First-principles data

BiMnSe₃ (C2/m, #12) by rev-vdW-DF2 → lattice parameter along the a axis 6.745 angstrom, unit cell dimension b 11.55 angstrom, lattice parameter c 6.697 angstrom, mass per unit volume 6.739 g cm⁻³, mean nearest-neighbour (NN) spacing 2.554 angstrom, angle β between the conventional lattice vectors a and c 108.9 degrees
ScVC2 (R-3m) by GGA-PBE → lattice parameter along the a axis 3.069 angstrom, lattice parameter c 15.41 angstrom, mass per unit volume 4.752 g cm⁻³, mean nearest-neighbour (NN) spacing 2.150 angstrom, d_min(V–first shell) 2.108 angstrom, d_max from V to its first coordination shell 2.108 angstrom
TlSe (thallium monoselenide) (P6₃/mmc, #194), (0001)-plane biaxial strain: -0.5% by r²SCAN → lattice parameter along the a axis 5.100 angstrom, lattice parameter c 5.866 angstrom, mass per unit volume 7.122 g cm⁻³, mean nearest-neighbour (NN) spacing 2.933 angstrom, d_min(Se–first shell) 2.933 angstrom, d_max from Se to its first coordination shell 2.945 angstrom; vs experiment: unstrained TlSe (tetragonal, I4/mcm): density = 8.15 g/cm³
GeSi5N8 (I-4) by GGA-PBEsol → lattice parameter along the a axis 6.496 angstrom, lattice parameter c 6.543 angstrom, mass per unit volume 3.910 g cm⁻³, mean nearest-neighbour (NN) spacing 1.749 angstrom
ordered CdS₀.₅Te₀.₅ (P3m1, #156), +1% axial strain in the [11-20] direction by GGA-PBEsol → lattice parameter along the a axis 4.353 angstrom, lattice parameter c 14.24 angstrom, mass per unit volume 5.423 g cm⁻³, mean nearest-neighbour (NN) spacing 2.624 angstrom, d_min(Cd–first shell) 2.518 angstrom, d_max from Cd to its first coordination shell 2.826 angstrom
Ba₂ZrTiO₆ (P4/mmm, #123) by GGA-PBE → lattice parameter along the a axis 5.821 angstrom, lattice parameter c 4.150 angstrom, mass per unit volume 6.020 g cm⁻³, mean nearest-neighbour (NN) spacing 2.204 angstrom, d_min(Ba–first shell) 2.910 angstrom, d_max from Ba to its first coordination shell 2.923 angstrom
SrAl₂ZrO₆ (R32, #155) by GGA-PBE → lattice parameter along the a axis 5.311 angstrom, lattice parameter c 12.93 angstrom, mass per unit volume 5.186 g cm⁻³, mean nearest-neighbour (NN) spacing 1.976 angstrom
Er₂Fe₂CoCu (Amm2, #38) by GGA-PBE → lattice parameter along the a axis 8.197 angstrom, unit cell dimension b 5.079 angstrom, lattice parameter c 9.065 angstrom
Nb₄FeSi (P4/mcc, #124) by GGA-PBE → lattice parameter along the a axis 6.165 angstrom, lattice parameter c 5.094 angstrom, mass per unit volume 7.816 g cm⁻³, mean nearest-neighbour (NN) spacing 2.573 angstrom
Ir₅Sn₇ (I4mm, #107), (001)-plane biaxial strain: -1.5% by GGA-PBE → lattice parameter along the a axis 8.535 angstrom, lattice parameter c 6.634 angstrom, mass per unit volume 12.31 g cm⁻³, mean nearest-neighbour (NN) spacing 2.653 angstrom, d_min(Sn–first shell) 2.604 angstrom, d_max from Sn to its first coordination shell 3.317 angstrom
rock-salt ZrN (Fm-3m), at 5 GPa by GGA-PBEsol → lattice parameter along the a axis 4.527 angstrom, mass per unit volume 7.536 g cm⁻³, mean nearest-neighbour (NN) spacing 2.263 angstrom, d_min(Zr–first shell) 2.263 angstrom, d_max from Zr to its first coordination shell 2.263 angstrom, volume change -1.775 %; vs experiment: ZrN (cubic, Fm-3m) at ambient pressure: a = 4.56 Å (298 K), density = 7.32 g/cm³ (293 K)
TaMoS₂Te₂ (P3m1, #156), under an applied pressure of 2 GPa by PBE+D3(BJ) → lattice parameter along the a axis 3.363 angstrom, lattice parameter c 12.49 angstrom, mass per unit volume 8.092 g cm⁻³, mean nearest-neighbour (NN) spacing 2.535 angstrom, d_min(Te–first shell) 2.712 angstrom, d_max from Te to its first coordination shell 2.769 angstrom